First-principles data

[DFT (r2SCAN)] Ba2 Pd3 Y1 (Cmcm, #63): net spin moment = 0.00 μB per atom
[hybrid DFT (HSE06)] BaHf(BO3)2 (R-3): net spin moment = 0.00 μB per atom
[r2SCAN+rVV10] Hg6SiAs2S2F6 (P3m1): net spin moment = 0.00 μB per atom
[r2SCAN+rVV10] Sc2 Th2 Y5 (Cmcm, #63) (remark: the magnetic order is undecided): net spin moment = 0.17 μB per atom
[DFT (r2SCAN)] titanium diphosphide (C2/m, #12): net spin moment = 0.00 μB per atom
[DFT (r2SCAN)] Ba5 O9 Sn2 (C2/m, #12): net spin moment = 0.00 μB per atom
[DFT (r2SCAN)] La2 N3 W1 (Immm, #71): net spin moment = 0.00 μB per atom
[DFT (r2SCAN)] La2 N13 Na1 Y11 (P4/mmm, #123): net spin moment = 0.00 μB per atom
[DFT (r2SCAN)] Ni6 Sn1 W1 (P2_1/m, #11): net spin moment = 0.00 μB per atom
[r2SCAN+rVV10] Pt2Au3GeTe12 (P2/m): net spin moment = 0.00 μB per atom
[DFT (r2SCAN)] Au1 Br29 C15 Hf30 Sb1 (Cm, #8): net spin moment = 0.00 μB per atom
[r2SCAN+rVV10] Al2 Mg2 Na1 Sb1 Te4 (C2, #5): net spin moment = 0.00 μB per atom
[DFT (r2SCAN)] Al7 Mn3 Sc3 Si5 (P6_3/mmc, #194): net spin moment = 0.00 μB per atom
[DFT (r2SCAN)] Sc6Zr2Ta2C9 (P-1): net spin moment = 0.05 μB per atom
[DFT (r2SCAN)] Rh3GaTe (P4/nmm): net spin moment = 0.00 μB per atom
[r2SCAN+rVV10] Cs1 In2 Ni9 Sn5 (P-6m2, #187): net spin moment = 0.00 μB per atom